cubic LiZrPdIn (F$\bar{4}$3m), neutral Zr$_{Li}$, supercell of 32 atoms by hybrid DFT (HSE06) → calculated ε(lowest unoccupied) − ε(highest occupied) 0.000 eV, total spin magnetic moment of the cell 3 μ_B, maximum atom-resolved spin moment 1.088 μ_B